r2SCAN run on CsLiTlBi (space group R3m), neutral Tl vacancy defect, periodic cell with 32 atoms finished: mean outward relaxation of the nearest neighbours around the defect = -0.077 Å, max. displacement of host atoms = 0.189 Å
r2SCAN run on HfMoSi4 (space group P4/mmm), neutral Mo vacancy defect, periodic cell with 24 atoms finished: mean outward relaxation of the nearest neighbours around the defect = -0.045 Å, max. displacement of host atoms = 0.048 Å
r2SCAN run on In2PSb (space group Ima2), neutral In vacancy defect (next to 1 P and 3 Sb), periodic cell with 32 atoms finished: mean outward relaxation of the nearest neighbours around the defect = -0.412 Å, max. displacement of host atoms = 0.724 Å
r2SCAN run on HfNb2TiO8 (space group Pmm2), neutral antisite Ti on the Nb sublattice (site 1 of 2), periodic cell with 24 atoms finished: mean outward relaxation of the nearest neighbours around the defect = -0.044 Å, max. displacement of host atoms = 0.189 Å
r2SCAN run on KIO3 (space group R3), neutral O vacancy (site 3 of 4), 40-atom cell finished: mean outward relaxation of the nearest neighbours around the defect = -0.165 Å, max. displacement of host atoms = 0.421 Å
r2SCAN run on SnGe5C2 (space group P1), neutral antisite Ge on the C sublattice (next to 4 Ge), periodic cell with 32 atoms finished: mean outward relaxation of the nearest neighbours around the defect = 0.299 Å, max. displacement of host atoms = 0.335 Å
r2SCAN run on Hf3Mo2Pd (space group Cmmm), neutral antisite Mo on the Pd sublattice, periodic cell with 24 atoms finished: mean outward relaxation of the nearest neighbours around the defect = -0.021 Å, max. displacement of host atoms = 0.043 Å
r2SCAN run on ZrTiW2Si8 (space group C222), neutral Si vacancy defect (next to 5 Si, 2 Ti, 2 W and 1 Zr), periodic cell with 24 atoms finished: mean outward relaxation of the nearest neighbours around the defect = -0.039 Å, max. displacement of host atoms = 0.180 Å